S2 Te2 Ti1 W1 (space group No. 187); PBE+D3(BJ); mass density: 7.319 g cm⁻³; mean distance to the closest neighbouring atom: 2.585 Å; unit-cell edge length a: 3.407 Å; unit cell dimension c: 12.44 Å; Ti-site bond length averaged over the 6 nearest neighbours: 2.455 Å
Ca2 Mn1 O6 Ti1 (space group No. 123); DFT (PBEsol); mass density: 4.296 g cm⁻³; mean distance to the closest neighbouring atom: 2.028 Å; unit-cell edge length a: 5.327 Å; unit cell dimension c: 3.800 Å; Mn-site bond length averaged over the 6 nearest neighbours: 1.867 Å